* orthorhombic Ba$_{2}$CuO$_{3}$ [Immm, no. 71]: r2SCAN+rVV10 with the gap of HSE06, with independent particles 248 nm k value of the film 0.38, index of refraction of the film at 248 nm 1.90
* rhombohedral Ge$_{3}$SiTe$_{4}$ [R3m, no. 160]: r2SCAN+rVV10 with the gap of HSE06, with independent particles 248 nm k value of the film 2.43, index of refraction of the film at 248 nm 0.96
* tetragonal LaAg$_{2}$Si$_{2}$ [I4/mmm, no. 139]: r2SCAN, with independent particles 248 nm k value of the film 2.02, index of refraction of the film at 248 nm 2.08
* Fe4CoAl2 [R-3m]: r2SCAN, with independent particles 248 nm k value of the film 1.98, index of refraction of the film at 248 nm 1.71
* CaMo2O4 [Fd-3m]: r2SCAN+U with the gap of HSE06, with independent particles 248 nm k value of the film 0.33, index of refraction of the film at 248 nm 2.38
* FeB-type LaCu: r2SCAN, with independent particles 248 nm k value of the film 2.25, index of refraction of the film at 248 nm 1.23
* trigonal Sc$_{4}$V$_{2}$O$_{9}$ [P-3c1, no. 165]: r2SCAN+U with the gap of HSE06, with independent particles 248 nm k value of the film 0.17, index of refraction of the film at 248 nm 2.39
* rhombohedral CaMg$_{3}$Bi$_{3}$ [R3c, no. 161]: r2SCAN, with independent particles 248 nm k value of the film 2.51, index of refraction of the film at 248 nm 1.33
* tetragonal Co$_{5}$Si$_{2}$B [I4/mcm, no. 140]: r2SCAN, with independent particles 248 nm k value of the film 1.78, index of refraction of the film at 248 nm 2.50
* orthorhombic BaAuSn [Imm2, no. 44]: r2SCAN+rVV10, with independent particles 248 nm k value of the film 1.95, index of refraction of the film at 248 nm 1.36
* Fe7Al3 [C2/m]: r2SCAN, with independent particles 248 nm k value of the film 1.91, index of refraction of the film at 248 nm 1.74
* Ba3Ru2O7 [I4/mmm]: r2SCAN, with independent particles 248 nm k value of the film 0.74, index of refraction of the film at 248 nm 2.40
* orthorhombic La$_{3}$Cu$_{2}$Sn$_{2}$ [Immm, no. 71]: r2SCAN+rVV10, with independent particles 248 nm k value of the film 2.23, index of refraction of the film at 248 nm 2.00
* orthorhombic Sc$_{5}$Zr$_{5}$Ga$_{6}$ [Amm2, no. 38]: r2SCAN, with independent particles 248 nm k value of the film 1.74, index of refraction of the film at 248 nm 2.26
* Ti$_{2}$GaN MAX phase: r2SCAN, with independent particles 248 nm k value of the film 2.44, index of refraction of the film at 248 nm 2.72
* L10 NiCu [P4/mmm]: r2SCAN, with independent particles 248 nm k value of the film 1.59, index of refraction of the film at 248 nm 1.85
* monoclinic GaCrO$_{3}$ [C2/c, no. 15]: r2SCAN+U with the gap of HSE06, with independent particles 248 nm k value of the film 0.10, index of refraction of the film at 248 nm 2.35
* orthorhombic Sc$_{3}$ZrN$_{4}$ [Cmmm, no. 65]: r2SCAN, with independent particles 248 nm k value of the film 1.10, index of refraction of the film at 248 nm 2.59
* spinel LiTi$_{2}$O$_{4}$ [Fd-3m, no. 227]: r2SCAN, with independent particles 248 nm k value of the film 0.68, index of refraction of the film at 248 nm 2.27
* inverse spinel diiron nickel tetraoxide [Imma, no. 74]: r2SCAN+U with the gap of HSE06, with independent particles 248 nm k value of the film 1.29, index of refraction of the film at 248 nm 2.44
* monoclinic Li$_{2}$Fe$_{3}$WO$_{8}$ [C2, no. 5]: r2SCAN+U with the gap of HSE06, with independent particles 248 nm k value of the film 0.80, index of refraction of the film at 248 nm 2.43
* orthorhombic FeAlTiO$_{5}$ [Cmc2$_{1}$, no. 36]: r2SCAN+U with the gap of HSE06, with independent particles 248 nm k value of the film 0.61, index of refraction of the film at 248 nm 2.73
* rhombohedral Sc$_{6}$ReO$_{12}$ [R-3, no. 148]: r2SCAN with the gap of HSE06, with independent particles 248 nm k value of the film 0.87, index of refraction of the film at 248 nm 2.30
* ullmannite-type PdSbS: r2SCAN+rVV10, with independent particles 248 nm k value of the film 2.00, index of refraction of the film at 248 nm 1.77
* orthorhombic Sc$_{2}$ZnN [Cmcm, no. 63]: r2SCAN, with independent particles 248 nm k value of the film 1.67, index of refraction of the film at 248 nm 2.36
* orthorhombic Ca$_{2}$Rh$_{3}$Bi$_{5}$ [Ibam, no. 72]: r2SCAN, with independent particles 248 nm k value of the film 2.34, index of refraction of the film at 248 nm 1.84
* Cu5Ag4 [I4/mmm]: r2SCAN, with independent particles 248 nm k value of the film 1.71, index of refraction of the film at 248 nm 1.38
* tetragonal Fe$_{3}$Co$_{4}$Ge [P4/mmm, no. 123]: r2SCAN, with independent particles 248 nm k value of the film 2.06, index of refraction of the film at 248 nm 1.45
* cubic Mg$_{6}$GaO$_{8}$ [Fm-3m, no. 225]: r2SCAN, with independent particles 248 nm k value of the film 0.00, index of refraction of the film at 248 nm 1.68
* LiNiAsO4 [Imma]: r2SCAN+U with the gap of HSE06, with independent particles 248 nm k value of the film 0.02, index of refraction of the film at 248 nm 2.26
* rhombohedral Sc$_{4}$Bi$_{3}$Se [R-3m, no. 166]: r2SCAN, with independent particles 248 nm k value of the film 1.99, index of refraction of the film at 248 nm 2.09
* La2Bi2O7 [Fd-3m]: r2SCAN, with independent particles 248 nm k value of the film 0.44, index of refraction of the film at 248 nm 2.29